compound  space group  case  method  remark  result
MoC  P-6m2  vacancy-mediated migration of ruthenium, at a Mo lattice site with a paired Mo vacancy, rich limits bounded by the pure elements or by spontaneously forming vacancies, no competing compounds included  r2SCAN meta-GGA  this method missed its lab check; diffusion in real samples may be far faster  activation energy of diffusion with equilibrium vacancies, Mo-rich 9.03 eV; activation energy of diffusion with equilibrium vacancies, C-rich 8.60 eV
Al3Sc  Pm-3m  Ge migration by the vacancy mechanism, on Al's site, paired with a vacancy of Al, rich limits set by the pure elements or spontaneous vacancies, ignoring other compounds  r2SCAN meta-GGA  this method missed its lab check; diffusion in real samples may be far faster  activation energy of diffusion with equilibrium vacancies, Al-rich 2.45 eV; activation energy of diffusion with equilibrium vacancies, Sc-rich 1.79 eV
CoSi₂  Fm-3m  vacancy-mediated migration of copper, at a Si lattice site with a paired Si vacancy, rich limits bounded by the pure elements or by spontaneously forming vacancies, no competing compounds included  PBEsol on r2SCAN geometries  the same calculation in r2SCAN missed its lab check; a structure wasn't relaxed in its final electronic state; diffusion in real samples may be far faster  activation energy of diffusion with equilibrium vacancies, Co-rich 3.00 eV; activation energy of diffusion with equilibrium vacancies, Si-rich 3.87 eV
Mo2C  Pbcn  Cu migration by the vacancy mechanism, on Mo's site, paired with a vacancy of Mo, axes a < c < b, rich limits set by the pure elements or spontaneous vacancies, ignoring other compounds  RPBE on r2SCAN geometries  the same calculation in r2SCAN missed its lab check; diffusion in real samples may be far faster  activation energy of diffusion with equilibrium vacancies, Mo-rich 4.93 eV; activation energy of diffusion with equilibrium vacancies, C-rich 4.65 eV
Ta  Im-3m  vacancy-mediated migration of tungsten, Ta-site substitutional–vacancy pair, vacancy also on the Ta site  PBEsol on r2SCAN geometries  the same calculation in r2SCAN missed its lab check on differences between solutes  activation energy for diffusion including vacancy formation, thermal equilibrium vacancies 4.69 eV; Ea for diffusion at constant cv 1.42 eV
TaC  Fm-3m  Li migration by the vacancy mechanism, on Ta's site, paired with a vacancy of Ta, rich limits set by the pure elements or spontaneous vacancies, ignoring other compounds  PBEsol on r2SCAN geometries  the same calculation in r2SCAN missed its lab check; the lowest pair isn't fully relaxed; may not be converged with the cell's size; diffusion in real samples may be far faster  activation energy of diffusion with equilibrium vacancies, Ta-rich 8.33 eV; activation energy of diffusion with equilibrium vacancies, C-rich 7.91 eV
VN  P-6m2  vacancy-mediated migration of copper, at a V lattice site with a paired V vacancy, rich limits bounded by the pure elements or by spontaneously forming vacancies, no competing compounds included  RPBE on r2SCAN geometries  the same calculation in r2SCAN missed its lab check; a structure wasn't relaxed in its final electronic state; diffusion in real samples may be far faster  activation energy of diffusion with equilibrium vacancies, V-rich 5.97 eV; activation energy of diffusion with equilibrium vacancies, N-rich 4.03 eV
RuAl  Pm-3m  vacancy-mediated migration of germanium, at an Al lattice site with a paired Al vacancy, rich limits bounded by the pure elements or by spontaneously forming vacancies, no competing compounds included  RPBE on r2SCAN geometries  the same calculation in r2SCAN missed its lab check; a structure wasn't relaxed in its final electronic state; an upper bound; the vacancy wasn't relaxed in its final electronic state; diffusion in real samples may be far faster  activation energy of diffusion with equilibrium vacancies, Ru-rich 5.07 eV; activation energy of diffusion with equilibrium vacancies, Al-rich 6.34 eV